Computed values

| formula | case | theory | remark | log10 of the reactive sticking coefficient at 300 °C, neglecting site blocking by the layer |
|---|---|---|---|---|
| breakdown of Mo(C6H6)2* into Mo(C6H6)* and C6H6* on an Mo(321) surface carrying a preadsorbed H layer of 10.8 atoms per nm² | surface cell area 1.67 nm² | harmonic transition-state theory on RPBE//rev-vdW-DF2 | no saddle, and the path may rise further; may be too fast, as any rise to the separated fragments isn't counted | -5.9 |
| bond-breaking step CH3OH* → CH2OH* + H* on chlorine-precovered ruthenium (0001), 5.9 Cl nm⁻² | surface cell area 1.02 nm² | harmonic transition-state theory on r2SCAN+rVV10//rev-vdW-DF2 | the same calculation in rev-vdW-DF2 missed its lab check on clean surfaces' barriers; any barrier to entering the layer is left out | -2.5 |